HSE predicts that lanthanum rhodium oxide (La3RhO6) in P2_1/c has a ΔEf of -2.83 eV/atom.
r²SCAN predicts that terbium aluminum silicide (TbAlSi2) in P-3m1 has a ΔEf of -0.51 eV/atom.
r²SCAN predicts that Al3O3(PO4) in R3m has a ΔEf of -3.05 eV/atom.
r2SCAN+rVV10 gives Ca3PbS4 in R-3m a ΔEf of -2.02 eV/atom.
optB86b-vdW predicts that BaGa intermetallic in R-3m has a ΔEf of -0.41 eV/atom.
r2SCAN+rVV10 gives GeSiTe3 in P-1 a ΔEf of -0.03 eV/atom.
r²SCAN predicts that Sc2SiSe in I41/amd has a ΔEf of -1.32 eV/atom.
r²SCAN gives Ag3In2 intermetallic in P-3m1 a ΔEf of 0.05 eV/atom.
r²SCAN predicts that TiSi2-type TiGe2 has a ΔEf of -0.40 eV/atom.
r²SCAN predicts that Nd2NCl in P6_3/mmc has a ΔEf of -1.80 eV/atom.
r²SCAN gives cesium copper oxide (CsCu3O2) in P-3m1 a ΔEf of -0.82 eV/atom.
r²SCAN gives strontium copper oxide (Sr4Cu2O7) in P2_1/c a ΔEf of -2.20 eV/atom.
optB86b-vdW gives bismuth indium telluride (Bi2InTe4) in R-3m a ΔEf of -0.23 eV/atom.
HSE predicts that calcium gold sulfide (CaAu2S2) in I4_1/amd has a ΔEf of -0.92 eV/atom.
r2SCAN+rVV10 gives SrBi2 intermetallic in Cmcm a ΔEf of -0.72 eV/atom.
r2SCAN+rVV10 predicts that Pb4SiS6 in Cc has a ΔEf of -0.66 eV/atom.
HSE predicts that SrHfGeO5 in C2/c has a ΔEf of -2.87 eV/atom.
rev-vdW-DF2 predicts that rubidium lithium oxide (RbLiO) in Pnma has a ΔEf of -1.52 eV/atom.
r2SCAN+rVV10 gives strontium aluminum oxide (Sr12Al14O33) in I-4 a ΔEf of -3.29 eV/atom.
r2SCAN+rVV10 gives Hf2CSe in P63/mmc a ΔEf of -1.35 eV/atom.
r²SCAN predicts that Mn2CoSn3 intermetallic in Cmmm has a ΔEf of -0.04 eV/atom.
r2SCAN+rVV10 predicts that Ag2CdSiS4 in Pmn2_1 has a ΔEf of -0.56 eV/atom.
r²SCAN predicts that BaSr intermetallic in Cmmm has a ΔEf of -0.01 eV/atom.
r²SCAN predicts that BaInGeH in P3m1 has a ΔEf of -0.57 eV/atom.
HSE gives Cu2ZnSiSe2S2 in C2 a ΔEf of -0.62 eV/atom.
HSE predicts that Sr2GaSbO6 in I4/m has a ΔEf of -2.28 eV/atom.
HSE06+D3 predicts that Lu2SeS2 in Immm has a ΔEf of -2.22 eV/atom.
r2SCAN+U predicts that strontium vanadium oxide (SrV3O8) in C2/c has a ΔEf of -2.64 eV/atom.
HSE predicts that Ca6ZrO8 in Fm-3m has a ΔEf of -3.14 eV/atom.
r²SCAN gives yttrium magnesium nitride (Y2MgN) in P6_3/mmc a ΔEf of -0.92 eV/atom.
r²SCAN gives CdAlON in Pmc21 a ΔEf of -1.37 eV/atom.
r²SCAN gives fresnoite (Ba2TiSi2O8) a ΔEf of -3.29 eV/atom.